Computed values

| Formula | Space group | System | Method | Remark | Result |
|---|---|---|---|---|---|
| reaction CH3OH* → CH3* + OH* on Ru(0001) precovered with 0.6 cymene per nm² | - | 1.59 nm² cell, cymene: p-cymene | optB88-vdW//rev-vdW-DF2 | the same calculation in rev-vdW-DF2 missed its lab check on clean surfaces' barriers | transition-state energy relative to the adsorbed reactant 1.75 eV; E_a,rev (from separately adsorbed products) 2.51 eV; apparent activation energy relative to the gas-phase reactant 1.02 eV |
| molybdenum monocarbide | P-6m2 | F trapped at a vacancy of Mo, F at Mo vacancy, 5 Mo and 4 C neighbours, host C displaced off lattice sites, vacancy formation included, F from HF releasing H2, elemental Mo reference | r²SCAN+rVV10 on rescaled r²SCAN geometries | not checked against measurements | dissolution energy neglecting zero-point vibrations 6.94 eV; solution energy E_sol with r²SCAN ZPE 6.89 eV |
| β-Si3N4 | P63/m | O on N's site next to interstitial O, on the N site with 3 Si neighbours at a mean 1.73 Å, net spin 1 μB at charge 0 and 0 μB at charge -1 | HISS + one-dimensional multiphonon theory with HSE06 coupling | from an extrapolated curve; near or past the s-wave limit, so it only shows fast capture; such values missed their lab check badly, and real capture can be far faster | direct MPE hole capture cross section at room temperature (initial charge -1) 2.9e-13 cm² |
| amorphous In-Ga-Zn-O (In:Ga:Zn = 3:1:2) | - | O atom (bonded to 2 In and 2 Zn; 3.69 Å from the defect) at an O vacancy (charge +2; the missing O was bonded to 1 In, 2 Ga and 1 Zn; nearest metals Zn at 2.2 Å, Ga at 2.3 Å, Ga at 2.4 Å, In at 2.5 Å and Zn at 3.4 Å) | HSE06 on r²SCAN geometries | such values missed their lab check; a learned potential made the glass | C_Q(¹⁷O) -3.12 MHz |
| Zn(C2H5)* + H* → Zn* + C2H6* on the Pt(111) surface | - | - | harmonic transition-state theory on rev-vdW-DF2 | this method missed its lab check on barriers | log10 of the forward rate constant in s⁻¹ at 200 °C, per site at unit coverages 2.8; log10 of the forward rate constant in s⁻¹ at 300 °C, per site at unit coverages 4.5; log10 of the forward rate constant in s⁻¹ at 400 °C, per site at unit coverages 5.6; log10(k_rev/s⁻¹) at 300 °C, per site at unit coverages 3.6 |
| amorphous In-Ga-Zn-O (In:Ga:Zn = 4:2:3) | - | O atom (bonded to 2 In, 1 Ga and 1 Zn; 3.19 Å from the defect) at an O vacancy (charge 0; the missing O was bonded to 1 In, 1 Ga and 1 Zn; nearest metals Ga at 1.7 Å, Zn at 1.9 Å, In at 2.4 Å, Zn at 3.0 Å and Zn at 3.5 Å) | DFT (r2SCAN) | not checked against measurements; a learned potential made the glass; with the core hole its sign may differ | initial-state oxygen 1s core-electron binding energy minus its mean value in the film without defects 0.43 eV; initial-state contribution to the O 1s binding energy shift, referenced to the same atom with no defect present 0.16 eV |
| amorphous In-Ga-Zn-O (In:Ga:Zn = 1:3:6) | - | Zn atom (bonded to 4 O; 3.29 Å from the defect) at interstitial H (charge -1; as H on metal; nearest metals Zn at 1.6 Å, Zn at 1.8 Å, Ga at 2.5 Å, Zn at 3.1 Å and Zn at 3.3 Å) | DFT (r2SCAN) | such values missed their lab check; a learned potential made the glass; usually not the lowest form at this charge | C_Q(⁶⁷Zn) -15.5 MHz; EFG asymmetry parameter η 0.42 |
| α-aluminum oxide | R-3c | C–Si complex (C_{O}–Si_{Al}), charge state 0, C1 symmetry | RPBE at r²SCAN's lattice | - | d(C–Si) at the defect 1.790 Å |
| SiH3SiH2 on the Si-terminated (112) surface of tetragonal MoSi2 bearing 4.0 PF3 species per nm² | - | simulation cell of 1.24 nm² in the surface plane | rev-vdW-DF2 | the surface itself rearranges; the layer rearranges into a lower form than its reference; an adsorbed state may be short-lived; the layer has a lower arrangement that the search missed; the search may have missed a lower arrangement of the layer | net adsorbate charge (Bader partitioning of the electron density) 0.14 e; ΔWF on adsorption -0.11 eV; highest-frequency harmonic mode of the adsorbate 2212 cm-1 |
| a bilayer of GaSe-type Ga2SSe (S-Ga-Ga-Se from the bottom) on ZrS2 in AbC AbbA stacking | - | sites lettered from the bottom, anions in capitals, strained to a common lattice | r²SCAN+rVV10 | not checked against measurements | van der Waals gap (distance between facing atomic planes) 3.047 Å; electrostatic potential difference (vacuum above minus vacuum below) 252.4 mV; in-plane rigid-layer mode frequency 18.4 cm-1; rigid-layer breathing mode frequency 33.3 cm-1; areal density of electrons transferred from the bottom to the top layer -0.90 ×10¹² cm⁻² |
| an N vacancy with added H near the interface of Si3N4 on the polar faces of GaN | - | 3.9 Å into the GaN from interface 1, the Ga face, (0001), of GaN against Si3N4 | TASK | one site in one model; shallow levels aren't counted; the passivant doesn't stay bonded at the defect | stable charge state at the VBM of GaN 2 e; equilibrium charge state with E_F at the conduction band edge of GaN 0.00 e |
| subsurface interstitial C under the Si/Ti-terminated C54-TiSi2(131) surface | - | axes a < b < c, 1.4 C atoms/nm², most stable site 2.15 to 4.3 Å deep | rev-vdW-DF2 | this method missed its lab check on pure metals | absorption energy E_abs (C from gaseous CH4 minus 2 H2, negative values exothermic) 2.76 eV; energy relative to the adsorbed state C* 1.04 eV |
| rutile titania | - | Co incorporated on the Ti sublattice, charge 0, spin 1/2, about C1 symmetry, nucleus: Ti with 6 O at 1.88 to 2.01 Å, 3.5 Å from the atom with the most spin | PBEsol on HSE06 geometries | hardly checked against measurements for such a metal; a lower, rearranged state exists | A_iso(⁴⁷Ti) 0.73 MHz; A_dip(⁴⁷Ti) (A∥ = A_iso + 2A_dip) -0.03 MHz |
| indium(III) phosphide | - | Be–N complex (Be_{In}–N_{P}), ground-state structure at each charge state q | hybrid DFT (HSE06) | a charge isn't stable at this strain | change in defect formation energy at -2% biaxial strain in the (001) plane, most favorable orientation, charge state +2, Fermi level at the VBM 103 meV |
| reaction 178/5 CuAl(s) + Cu(hfac)2(g) → 61/15 Cu9Al4(s) + 4/3 Al2O3(s) + 19/6 Al4C3(s) + 4 AlF3(s) + 1/2 CH4(g) | - | hfac: hexafluoroacetylacetonate | rev-vdW-DF2 | this method missed its lab check, putting depositions too far uphill | ΔE_rxn (electronic) -48.49 eV; ΔG_rxn (200 °C, each gas at 1 bar) -46.84 eV; ΔG_rxn (300 °C, each gas at 1 bar) -46.42 eV; ΔG_rxn (400 °C, each gas at 1 bar) -46.05 eV |
| lone Sb adatom at a square-microfaceted A step on Cu(111) | - | - | r²SCAN+rVV10 | this method missed its lab check on barriers | terrace hopping barrier, upper terrace 0.052 eV; E_d for hopping along the lower side of the step edge 0.343 eV; activation energy for hopping down over the step edge, starting at the upper edge 0.667 eV; additional step-edge barrier for hopping down, taken as descent saddle energy minus terrace saddle energy 0.515 eV; downhill exchange barrier at the step, from the upper edge 0.140 eV; Ehrlich-Schwoebel (ES) barrier, exchange mechanism, as descent saddle minus terrace saddle -0.013 eV |
| alpha-cristobalite SiO2 (101) surface carrying 4.9 × 10¹⁴ single silanols/cm² | - | band of the C-C stretch of CH bonded to two C and Ru (mixed with the bend of CH bonded to two C and Ru; the lower in wavenumber of 2 such; 2 modes per cell) at the reacting site before the step O-Ru(EtCp)* + N2H4 → O-Ru(NHNH2)* + EtCpH (earlier: Ru(EtCp)(dmpd) binds at O-H and loses dmpd as Hdmpd; dmpd = 2,4-dimethylpentadienyl), lateral cell size 1.6 nm² | rev-vdW-DF2 | such values missed their lab check in r2SCAN+rVV10 | intensity-weighted mean harmonic frequency 1350 cm-1 |
| diamond (carbon) | - | Mg–N complex (Mg_{C}–N_{C}), charge -1, atom: Mg with 1 N at 1.81 Å and 13 C at 1.83 to 2.58 Å, part of the defect | HSE06 ΔSCF on r²SCAN geometries | such values missed their lab check, which had only other elements; one k-point can split like atoms by about 0.3 eV; the frozen core may make Mg's shifts 10 to 20% too large | Mg 2p core-level shift with respect to Mg_C in the -2 charge state 1.64 eV |
| interstitial H near the nitrided SiO2/4H-SiC(11-20) interface | - | 4.9 Å inside a-SiO2 from interface 2, coordinated by 1 O (q = +1) or 1 Si (q = -1) | hybrid DFT (HSE06) | one site in one model; a metastable level; this method missed its lab check | +1/0 CTL referenced to the 4H-SiC VBM 2.70 eV; ε(+1/0) relative to the conduction band minimum of 4H-SiC, measured downward 0.43 eV; E_t − E_v (+1/0), a-SiO2 5.27 eV; trap depth below the conduction band of amorphous SiO2, +1/0 transition 2.20 eV |
| exchange reaction ZnCl2(g) + SiH(CH3)3(g) → ZnHCl(g) + SiCl(CH3)3(g) | - | - | transition-state theory with Eckart tunneling on PBE0-D3(BJ)//ωB97X-D3(BJ) | not checked against measurements | log10 of the bimolecular rate constant in cm³/(molecule·s) at 100 °C (high-pressure limit) -23.3; log10 of the bimolecular rate constant in cm³/(molecule·s) at 200 °C (high-pressure limit) -21.3; log10 of the bimolecular rate constant in cm³/(molecule·s) at 300 °C (high-pressure limit) -19.9; log10 of the bimolecular rate constant in cm³/(molecule·s) at 400 °C (high-pressure limit) -18.9 |
| AuAl2 | Fm-3m | P migration by the interstitial mechanism, at rest P takes a site of Au and pushes that atom out, under 1 bar of P2, as if the solution stayed dilute and no compound formed | r²SCAN+rVV10 + harmonic transition-state theory on rescaled r²SCAN geometries and vibrations | not checked against measurements; the lowest interstitial has a host atom off its site, which may take a high barrier to reach; in the undisturbed crystal it would dissolve less, bind to vacancies more strongly and perhaps move faster; reaching this path from the most stable site may cost more | log10 permeability in atoms/(m·s) at 100 °C -4.9; log10 permeability in atoms/(m·s) at 400 °C 5.5; log10 permeability in atoms/(m·s) at 800 °C 10.4 |
| InF3(s) | R-3c | etch reaction InF3(s) + 2 THF(g) → InF3(THF)2(g) | rev-vdW-DF2//r²SCAN+rVV10 | only r2SCAN+rVV10 has a lab check's verdict | overall reaction energy, normalized per atom removed 0.86 eV |
| V_Ge near the GeO2/Ge(001) interface | - | 8.4 Å into the Ge from interface 2, at a site bonded to 4 Ge | hybrid DFT (HSE06) | one site in one model; this method missed its lab check | A_iso(73Ge) of the atom with the highest spin population, q = -3 -144.0 MHz |
| zinc-blende GaAs | F-43m | interstitial Mn, charge +2, 5 unpaired electrons, no free-carrier scattering | PBEsol (partly with r²SCAN force constants) + T-matrix and Boltzmann transport | the same calculation in r2SCAN missed its lab check on dopants that give free carriers; the defect's scattering is probably a little low; leaves out scattering by the defect's spin or reorientation | lattice thermal conductivity at room temperature for a defect concentration of 1 × 10¹⁷ cm⁻³ 35.9 W/m·K; κ_L at room temperature with 1 × 10¹⁸ defects/cm³ 35.8 W/m·K; lattice thermal conductivity κ_l (300 K, 1e19 defects/cm³) 34.3 W/m·K; lattice thermal conductivity (LTC) with 1 × 10^20 defects/cm^3 at room temperature 26.3 W/m·K; κ_L at room temperature with 1 × 10²¹ defects/cm³ 12.9 W/m·K |
| AlCl3* → AlCl2* + Cl* step on an Al3Sc(111) slab with Al/Sc termination and 2.5 Me-amd per nm² already adsorbed | - | 2.03 nm² cell, Me-amd: N,N'-dimethylacetamidinate | harmonic transition-state theory on r²SCAN+rVV10//rev-vdW-DF2 | the same calculation in rev-vdW-DF2 missed its lab check on clean surfaces' barriers; the saddle has no imaginary mode on a rigid slab; the layer rearranges into a higher form than its reference, and a lower one may exist; may be too fast, as any rise to the separated fragments isn't counted | log10 of the reactive sticking probability at 300 °C, assuming no blocking by the layer 0.0 |
| monoclinic hafnia | - | B incorporated on the Hf sublattice, net charge +3, off-centre B in the optimised geometry, akin to an interstitial with an adjacent vacancy | HSE06 (partly with r²SCAN force constants) + T-matrix | not checked against measurements; the defect's scattering is probably a little low; a charged defect's resonance can depend on the cell's size; the host's anharmonic force constants fit less well than usual | lowest resonant phonon-scattering frequency, sharp or broad, from the scattering phase shifts 4.5 THz |
| In-Zn-O in the amorphous phase (In:Zn at. ratio 5:1) | - | O atom (bonded to 3 In and 1 Zn; 3.13 Å from the defect) at an O vacancy holding two H (charge +2; as one H on metal and a hydroxyl; the missing O was bonded to 3 In; nearest metals In at 1.9 Å, In at 2.2 Å, In at 2.7 Å, In at 3.1 Å and In at 3.3 Å) | DFT (r2SCAN) | not checked against measurements; a learned potential made the glass; without the cell's charged background, about 0.2 eV higher per unit of positive charge; with the core hole its sign may differ | initial-state oxygen 1s core-electron binding energy minus its mean value in the film without defects 0.51 eV; initial-state contribution to the O 1s binding energy shift, referenced to the same atom with no defect present 0.49 eV |
| In-Zn-O in the amorphous phase (In:Zn at. ratio 1:1) | - | O atom (bonded to 1 In and 3 Zn at 1.95 to 2.14 Å), quenched, defect-free, sample ID 7 | HSE06 on r²SCAN geometries | such values missed their lab check; a learned potential made the glass | C_Q(¹⁷O) -3.16 MHz |
| clean Al(111) single-crystal surface | - | ordered monolayer of the carboxylic acid C11H5F17O2 (R-COOH → RCOO* + ½ H2, R = 1H,1H,2H,2H-perfluorodecyl), coverage 2.42 molecules nm⁻², 1 per surface cell | rev-vdW-DF2 | this kind of calculation missed its lab check; such tilts were far too large | angle between the chain axis and the surface normal 54 deg |
| slab of Ge(111) whose top-layer atoms are each capped with one H | - | etch step (*Ge)SiH2Cl + HF(g) + H2O(g) → *GeH + H2O(g) + SiH2ClF(g) (HF breaking the last Si-Ge back bond, with H2O as the proton's relay), periodic slab with a lateral area of 1.25 nm² | r²SCAN+rVV10 | - | bond length d_Ge–H in the product for the bond formed in the reaction 1.54 Å |
| gaseous MoF5(hmds) | - | name: (bis(trimethylsilyl)amido)pentafluoromolybdenum | G0W0@ωB97X-D3(BJ)//ωB97X-D3(BJ) | not checked against measurements | negative of the energy of occupied level 25 relative to vacuum, counted from the highest, degenerate levels grouped 16.3 eV; negative of the energy of occupied level 26 relative to vacuum, counted from the highest, degenerate levels grouped 16.9 eV; negative of the energy of occupied level 27 relative to vacuum, counted from the highest, degenerate levels grouped 17.3 eV; negative of the energy of occupied level 28 relative to vacuum, counted from the highest, degenerate levels grouped 17.5 eV; negative of the energy of occupied level 29 relative to vacuum, counted from the highest, degenerate levels grouped 17.7 eV; negative of the energy of occupied level 30 relative to vacuum, counted from the highest, degenerate levels grouped 22.5 eV |
| gas-phase ion-pair formation e⁻ + As(NMe2) → As⁻ + NMe2⁺ (rearranged) + e⁻ | - | - | r²SCAN-D4//ωB97X-D3(BJ) | not checked against measurements; a ground state's spin is unsure | thermochemical threshold at 0 K 7.29 eV |